## La2Lu4IrTe2 [Amm2]
PBEsol results
mean separation ⟨d⟩ between lutetium and its 2 closest neighbors: 3.035 Å